Calculated properties

DFT (r2SCAN) run on La2CuInS5 (space group Pnma) finished: calculated band gap = 1.17 eV